{"formula": "vanadium sesquioxide", "sg": "R-3m", "xc": "DFT (PBEsol)", "density of states within about 0.2 eV of the Fermi level [states/eV per atom]": 0.424}
{"formula": "Ga3Ta2", "sg": "P4/m", "xc": "PW91", "density of states within about 0.2 eV of the Fermi level [states/eV per atom]": 0.476}
{"formula": "MnCdO2", "sg": "R-3m", "case": "+2.4% (0001) biaxial strain, out-of-plane dimension fixed", "xc": "DFT (PBE)", "remark": "doubtful", "density of states within about 0.2 eV of the Fermi level [states/eV per atom]": 0.156, "spin polarisation near the Fermi level [%]": 84.89}
{"formula": "SnGeSi", "sg": "P3m1", "case": "+2.4% uniaxial deformation along [0001]", "xc": "DFT (PBE)", "density of states within about 0.2 eV of the Fermi level [states/eV per atom]": 0.054, "energy relative to the unstrained cell [meV/atom]": 5.087, "uniaxial stress, positive in tension [GPa]": 2.574}
{"formula": "SrNi2ZrO6", "sg": "P4/mmm", "case": "at 12 GPa", "xc": "DFT (PBEsol)", "density of states within about 0.2 eV of the Fermi level [states/eV per atom]": 0.245}
{"formula": "Co2Ta", "sg": "Fd-3m", "case": "fixed HfCo2 cell", "xc": "DFT (PBE)", "remark": "doubtful: the average over energy may be far from the value at the Fermi level itself, and can even change the other way", "density of states within about 0.2 eV of the Fermi level [states/eV per atom]": 1.514, "spin polarisation near the Fermi level [%]": -30.12}
{"formula": "A15 AuTa3", "case": "+1.5% equibiaxial strain in (001)", "xc": "DFT (PBEsol)", "density of states within about 0.2 eV of the Fermi level [states/eV per atom]": 1.410, "energy relative to the unstrained cell [meV/atom]": 11.03, "mean in-plane stress, positive in tension [GPa]": 6.668}
{"formula": "SnZnTa2", "sg": "Pmmm", "case": "+0.8% equibiaxial strain in (001)", "xc": "DFT (LDA)", "density of states within about 0.2 eV of the Fermi level [states/eV per atom]": 0.553}
{"formula": "ordered CsBa1.5Sr1.5", "sg": "R3m", "case": "-2% uniaxial deformation along [0001]", "xc": "DFT (PBE)", "density of states within about 0.2 eV of the Fermi level [states/eV per atom]": 1.673, "energy relative to the unstrained cell [meV/atom]": 1.645, "uniaxial stress, positive in tension [GPa]": -0.352}
{"formula": "AlAg", "sg": "R-3m", "case": "initial symmetry R-3m", "xc": "LAK", "density of states within about 0.2 eV of the Fermi level [states/eV per atom]": 0.240}
{"formula": "Ag6CTe", "sg": "P-6m2", "xc": "PBE+rVV10L", "density of states within about 0.2 eV of the Fermi level [states/eV per atom]": 0.270}
{"formula": "nickel monosilicide", "sg": "Pmmn", "xc": "DFT (PBEsol)", "density of states within about 0.2 eV of the Fermi level [states/eV per atom]": 0.277, "mean Fermi velocity [10⁵ m/s]": 5.838}
{"formula": "W5Mo2", "sg": "I4/mmm", "xc": "DFT (PBEsol)", "density of states within about 0.2 eV of the Fermi level [states/eV per atom]": 0.520}
{"formula": "Nb2TaVN4", "sg": "R-3m", "xc": "DFT (PBEsol)", "density of states within about 0.2 eV of the Fermi level [states/eV per atom]": 0.581}
{"formula": "europium(II) hydride", "sg": "Fm-3m", "xc": "DFT (r2SCAN)", "remark": "doubtful", "density of states within about 0.2 eV of the Fermi level [states/eV per atom]": 0.738, "spin polarisation near the Fermi level [%]": 90.18}
{"formula": "tellurium", "sg": "Pm-3m", "case": "+1% equibiaxial strain in (001)", "xc": "DFT (PBE)", "density of states within about 0.2 eV of the Fermi level [states/eV per atom]": 0.583, "mean Fermi velocity [10⁵ m/s]": 15.19, "mean in-plane stress, positive in tension [GPa]": 1.056}
{"formula": "Pd3PtSiGe3", "sg": "Pm", "case": "-1% equibiaxial strain in (001)", "xc": "DFT (PBE)", "density of states within about 0.2 eV of the Fermi level [states/eV per atom]": 0.270, "energy relative to the unstrained cell [meV/atom]": 1.892, "mean in-plane stress, positive in tension [GPa]": -1.916}
{"formula": "RhRu2", "sg": "C2/c", "case": "+2.4% uniaxial deformation along [001]", "xc": "rVV10", "density of states within about 0.2 eV of the Fermi level [states/eV per atom]": 0.905}
{"formula": "RuHfSr2O6", "sg": "P4/mmm", "case": "at 10 gigapascals", "xc": "DFT (PBE)", "density of states within about 0.2 eV of the Fermi level [states/eV per atom]": 0.439}
{"formula": "Tl3In3LuMg", "sg": "P-4m2", "xc": "PW91", "density of states within about 0.2 eV of the Fermi level [states/eV per atom]": 0.515}
{"formula": "VNbS4", "case": "sheet", "xc": "DFT (PBE)", "density of states within about 0.2 eV of the Fermi level [states/eV per atom]": 0.868}
{"formula": "Co3Nb3Ge2Si", "sg": "P-62m", "case": "-3% (10-10) biaxial strain, out-of-plane dimension fixed", "xc": "DFT (LDA)", "density of states within about 0.2 eV of the Fermi level [states/eV per atom]": 0.876, "largest spin moment on one atom [μB]": 0.000}
{"formula": "copper(II) selenide", "sg": "P4/nmm", "case": "+2.4% equibiaxial strain in (001)", "xc": "PBE+D3", "density of states within about 0.2 eV of the Fermi level [states/eV per atom]": 0.765, "energy relative to the unstrained cell [meV/atom]": 5.510, "mean in-plane stress, positive in tension [GPa]": 1.715}
{"formula": "half-Heusler BiNiMg", "sg": "F-43m", "case": "at 3 gigapascals", "xc": "DFT (PBEsol)", "density of states within about 0.2 eV of the Fermi level [states/eV per atom]": 0.459, "mean Fermi velocity [10⁵ m/s]": 7.090}